Simulation summary

Within r2SCAN+rVV10, for the best-conducting or the mean polarisation, ThTe (Fm-3m) (remark: above a zero of ε1 at 2.32 eV that is too damped to count) is found to have an energy of the lowest plasmon for the best-conducting or the mean polarisation of 11.79 eV.
AgAl (P-6m2) was studied in r2SCAN, for the best-conducting or the mean polarisation, where its energy of the lowest plasmon for the best-conducting or the mean polarisation equals 12.64 eV.
MgTa3O8 (Immm) was studied in r2SCAN, for the best-conducting or the mean polarisation, where its energy of the lowest plasmon for the best-conducting or the mean polarisation equals 1.17 eV.
Ac4AsS3 (R-3m) was studied in r2SCAN, for the best-conducting or the mean polarisation, where its energy of the lowest plasmon for the best-conducting or the mean polarisation equals 2.06 eV.
Within r2SCAN, for the best-conducting or the mean polarisation, WGe2 (I4/mmm) (remark: above a zero of ε1 at 0.60 eV that is too damped to count) is found to have an energy of the lowest plasmon for the best-conducting or the mean polarisation of 20.43 eV.
La3Al4O7 (I4/mmm) was studied in r2SCAN, for the best-conducting or the mean polarisation (remark: above a zero of ε1 at 2.54 eV that is too damped to count), where its energy of the lowest plasmon for the best-conducting or the mean polarisation equals 11.45 eV.
Rb4O (I4/mmm) was studied in r2SCAN, for the best-conducting or the mean polarisation, where its energy of the lowest plasmon for the best-conducting or the mean polarisation equals 2.40 eV.
Y4CuGa12 (Im-3m) was studied in r2SCAN, for the best-conducting or the mean polarisation, where its energy of the lowest plasmon for the best-conducting or the mean polarisation equals 14.26 eV.
Within r2SCAN, for the best-conducting or the mean polarisation, Li6GeSbS2 (I4/mmm) (remark: above a zero of ε1 at 2.98 eV that is too damped to count) is found to have an energy of the lowest plasmon for the best-conducting or the mean polarisation of 14.83 eV.
KHg (Pm-3m) was studied in r2SCAN+rVV10, for the best-conducting or the mean polarisation, where its energy of the lowest plasmon for the best-conducting or the mean polarisation equals 2.71 eV.
Within r2SCAN, for the best-conducting or the mean polarisation, WRe8C (Pmn2_1) (wavelength: 633, thickness: 10) (remark: above a zero of ε1 at 1.54 eV that is too damped to count) is found to have an energy of the lowest plasmon for the best-conducting or the mean polarisation of 14.82 eV.
Within r2SCAN, for the best-conducting or the mean polarisation, Cd2In3 (I-43d) is found to have an energy of the lowest plasmon for the best-conducting or the mean polarisation of 9.07 eV.
Within r2SCAN, for the best-conducting or the mean polarisation, CsCu3S3 (Pm-3n) is found to have an energy of the lowest plasmon for the best-conducting or the mean polarisation of 1.91 eV.
Lu2Sc4SiS5 (C2/m) was studied in r2SCAN, for the best-conducting or the mean polarisation (remark: above a zero of ε1 at 1.87 eV that is too damped to count), where its energy of the lowest plasmon for the best-conducting or the mean polarisation equals 18.81 eV.
RbNaMgSb (P4/nmm) was studied in r2SCAN, for the best-conducting or the mean polarisation, where its energy of the lowest plasmon for the best-conducting or the mean polarisation equals 1.43 eV.
Within r2SCAN+rVV10, for the best-conducting or the mean polarisation, Ge3Te2Cl6 (P-3) (wavelength: 555, thickness: 200) is found to have an energy of the lowest plasmon for the best-conducting or the mean polarisation of 1.20 eV.
Na12HfO6 (R-3) was studied in r2SCAN, for the best-conducting or the mean polarisation, where its energy of the lowest plasmon for the best-conducting or the mean polarisation equals 1.90 eV.
Within r2SCAN, for the best-conducting or the mean polarisation, BaSr2Hf6N9 (P6_3/mmc) is found to have an energy of the lowest plasmon for the best-conducting or the mean polarisation of 1.92 eV.
PdCu3Zn4 (I4/mmm) was studied in r2SCAN, for the best-conducting or the mean polarisation, where its energy of the lowest plasmon for the best-conducting or the mean polarisation equals 12.53 eV.
Within r2SCAN, for the best-conducting or the mean polarisation, KTlPb (P4/nmm) (remark: above a zero of ε1 at 1.73 eV that is too damped to count) is found to have an energy of the lowest plasmon for the best-conducting or the mean polarisation of 10.09 eV.
Within r2SCAN, for the best-conducting or the mean polarisation, FeInSn2O6 (R3) is found to have an energy of the lowest plasmon for the best-conducting or the mean polarisation of 1.74 eV.
Within r2SCAN, for the best-conducting or the mean polarisation, MgPtSn (P-62m) (remark: above a zero of ε1 at 1.50 eV that is too damped to count) is found to have an energy of the lowest plasmon for the best-conducting or the mean polarisation of 16.09 eV.
Within r2SCAN, for the best-conducting or the mean polarisation, InWN2 (P-6m2) is found to have an energy of the lowest plasmon for the best-conducting or the mean polarisation of 1.88 eV.
Within r2SCAN+rVV10, for the best-conducting or the mean polarisation, Au6Ge5S9 (P222_1) (wavelength: 555, thickness: 200) (remark: above a zero of ε1 at 1.36 eV that is too damped to count) is found to have an energy of the lowest plasmon for the best-conducting or the mean polarisation of 16.59 eV.